First-principles data

- hexagonal Ti₂SnN (space group P6₃/mmc), (11-20) face, 4.7 Å thick film: LDA calculated band gap E_g 0.00 eV
- Sc3Ni3LiZn2Al3 (space group Imm2): vdW-DF2 calculated band gap E_g 0.00 eV